When an isolated sheet of Hf4Se10Zr (both in-plane lattice constants changed by +1.5%) is calculated with PBEsol (remark: doubtful: the result may have an error that comes from the set-up or the analysis), the effective mass of electrons is 0.34 m_0.